When Al(C2H5)3I* → Al(C2H5)3* + I* on Al/Cu-terminated θ-CuAl2(101) is calculated with optB88-vdW//rev-vdW-DF2 (remark: the same calculation in rev-vdW-DF2 missed its lab check; only an estimate, as no saddle converged), the activation barrier relative to the adsorbed reactant is 0.18 eV.

We ran HSE06 on r2SCAN geometries on a Ga atom (neighbours O at 1.88, 1.89, 1.90, 1.99 and 2.12 Å; nearest metal Ga at 2.88 Å; 6.07 Å from the defect) at an O vacancy holding one H (charge 0; as H on metal; the missing O was bonded to 2 Ga and 2 Zn; nearest metals Zn at 1.9 Å, Ga at 2.0 Å, Zn at 2.4 Å, Ga at 2.4 Å and Zn at 3.4 Å) in amorphous Ga-Zn-O with Ga:Zn = 2:1 (remark: not checked against measurements; a learned potential made the glass; it may ionize in a larger cell; this method's Ga and In couplings were 30 to 70% too small in two measured radicals; the isotropic part lacks core polarization; this form is never the stable one in HSE06) and found that its ⁶⁹Ga isotropic hyperfine coupling constant is 129 MHz, its principal ⁶⁹Ga hyperfine coupling constant of smallest magnitude is 126 MHz, its principal ⁶⁹Ga hyperfine coupling constant of intermediate magnitude is 126 MHz and its ⁶⁹Ga hyperfine tensor eigenvalue of greatest magnitude is 135 MHz.

When substitutional Au on the Mg site (Au_{Mg}) in rock-salt MgO (net spin 0 μB at charge +3 and 1 μB at charge +2) is calculated with HSE06, the (+3/+2) triple donor level above the valence band is 0.75 eV and the (+3/+2) triple donor level below the conduction band is 5.79 eV.

We ran r2SCAN+rVV10 on the removal of one surface atom as Au(g) on clean Au(100) surface after uptake of 3.0 F atoms/nm² (1.34 nm² cell) (remark: not checked against measurements; an upper bound) and found that its lowest removal energy found among the sites, with any ligands supplied by the surface is 4.31 eV.

We ran DD-PBE0 on HSE06 geometries on the complex formed by substitutional Mn on the Ga site and an interstitial F atom (Mn_{Ga}–F_{i}) in wurtzite GaN (charge 0, spin 3/2, about Cs symmetry) and found that its net spin magnetization summed over all F sites is 0.01 electrons, its net spin magnetization summed over all Ga sites is 0.08 electrons, its net spin magnetization summed over all Mn sites is 3.14 electrons and its net spin magnetization summed over all N sites is -0.23 electrons.

We ran HSE06 on r2SCAN geometries on a Zn atom (bonded to 3 O and 1 H; to 4 O without the defect; 1.73 Å from the defect) at an O vacancy holding two H (charge 0; as two H on metals; the missing O was bonded to 2 In and 2 Zn; nearest metals In at 2.1 Å, Zn at 2.3 Å, In at 2.4 Å, Zn at 2.6 Å and Zn at 3.7 Å) in amorphous InGaZnO_x (In/Ga/Zn molar ratio 5/1/3) (remark: such values missed their lab check; a learned potential made the glass) and found that its ⁶⁷Zn NQCC (C_Q) is -38.1 MHz.

We ran r2SCAN+rVV10 on the band of the bend of OH bonded to La and Si (mixed with the Si-O stretch of OH bonded to La and Si; the 2nd highest in wavenumber of 3 such; one mode per cell) at the reacting site after the step La-O-H* + HfCl4 → La-O-HfCl3* + HCl (earlier: LaCp3 binds at O-H and loses Cp as CpH, then H2O replaces the grafted group's Cp with OH, releasing CpH (twice)) on (101) surface of α-cristobalite SiO2 with 4.9 Q³ silanols/nm² (1.6 nm² cell) (remark: not checked against measurements; the product may have lower forms) and found that its IR intensity per cell from the dynamic dipole normal to the surface is 6.3 km/mol.

We ran HSE06 on Ag on Hf's site in monoclinic HfO2 (P21/c) (charge +2, spin 1/2, about C1 symmetry, nucleus: O with 1 Ag at 2.07 Å and 3 Hf at 2.17 to 2.36 Å, 2.71 Å from the atom with the most spin) and found that its p-orbital spin population in the atom's PAW sphere is 0.030 electrons.

We ran RPBE//rev-vdW-DF2 on the reaction Co(iPr-amd)2* → Co(iPr-amd)* + iPr-amd* on Co/Si-terminated CoSi(100) precovered with 14.1 Si per nm² (1.56 nm² cell, iPr-amd: N,N'-diisopropylacetamidinate) (remark: the barrier may be far too high, as the path may not begin at the reactant's lowest pose; the path may rise further; only an estimate, as no saddle converged; may be bound too weakly, as this method favours another spin) and found that its apparent activation energy relative to the gas-phase reactant is 0.96 eV.

When 3.12 cat.% Mg-doped tetragonal HfO2 (P42/nmc) with 1.56% compensating plus 3.12% uncompensated vacancies on the O sites (stress-free, one quasi-random Hf31MgO61 cell) is calculated with LDA (remark: not checked against measurements; the tetragonal cell is distorted, and is tetragonal only on average; the atoms moved further after the cell was relaxed, which leaves some stress), the calculated VBM–CBM gap (counting any defect levels) is 1.09 eV.

We ran r2SCAN on HSE06 geometries on O on N's site next to Si on B's site in h-BN (P63/mmc) (at the measured lattice, charge -1, spin 1/2, about C1 symmetry, nucleus: N with 3 B at 1.42 to 1.52 Å, 3.12 Å from the atom with the most spin) (remark: this charge is never the stable one) and found that its ¹⁴N quadrupole coupling constant e²qQ/h is -0.63 MHz and its ∫(ρ↑ − ρ↓) dV over the atom's Voronoi cell is 0.029 electrons.

When the dissociation of adsorbed Si3H8 into adsorbed SiH3SiH2SiH2 and H on the Br-covered, Si-terminated NbSi2(10-12) surface (6.5 Br nm⁻²) (1.53 nm² cell) is calculated with rev-vdW-DF2 (remark: not checked against measurements; the surface itself rearranges; an adsorbed state may be short-lived), the reaction energy E_rxn, non-interacting separate adsorbates is -0.23 eV.